Simulation summary

formula & case & theory & remark & result \\
\hline
bare TiN(100) surface & reaction 2 PC6H6O3* → PC6H6O2* + PC6H5O3* + HO* at a full inhibitor layer of phenylphosphonic acid (bound by PhPO3H2 → PC6H6O3* + ½ H2; 4.5 per nm²), A = 1.78 nm² per cell & RPBE//r2SCAN+rVV10 & r2SCAN+rVV10 missed its lab check on layers' densities and losses; a higher saddle may lie on the way; other bonds change too & activation barrier 1.77 eV \\
amorphous HfO$_2$ with 6.7 OH/nm² & reaction O-[C3H9Si]* + Hf(OiPr)4 → O-Hf(OiPr)3* + [C3H9Si]OiPr (Hf(OiPr)4 = tetraisopropoxohafnium) at a full inhibitor layer of (dimethylamino)trimethylsilane (bound by SiMe3(NMe2) + H* → SiC3H9* + C2H7N; 2.5 per nm²), A = 1.19 nm² per cell & optB88-vdW//r2SCAN+rVV10 & not checked against measurements; crowded by its periodic images; one patch of a glass that a learned potential made & activation barrier from the adsorbed state 1.24 eV \\